First-principles data

r2SCAN+U+rVV10 gives Ca₆MoO₈ (Fm3̄m) a bulk modulus of 114 GPa.
r2SCAN+D4 gives ZrTe₅ (Cmcm) a bulk modulus of 23 GPa.
r2SCAN predicts that Hf₃CuGa₃ (C2/m) has a bulk modulus of 137 GPa.
r2SCAN gives In₂V₂O₇ (Fd3̄m) a bulk modulus of 213 GPa.
r2SCAN gives VTe₇S₈O₃₂ (P1) a bulk modulus of 32 GPa.
r2SCAN+D4 gives Pt₃Se₄ (R3̄m) a bulk modulus of 64 GPa.
r2SCAN gives Zr₈Ge₇TcO₃₂ (C2) a bulk modulus of 224 GPa.
r2SCAN predicts that Cu₃In₂GaSe₆ (C2) has a bulk modulus of 64 GPa.
r2SCAN gives LaIn₂Bi (P4/mmm) a bulk modulus of 52 GPa.
r2SCAN predicts that Cu₂CoO₃ (Pmmn) has a bulk modulus of 117 GPa.
r2SCAN predicts that Ti₅Os (Cmmm) has a bulk modulus of 145 GPa.
r2SCAN+rVV10 gives Cs₂MnF₈ (Pnma) a bulk modulus of 23 GPa.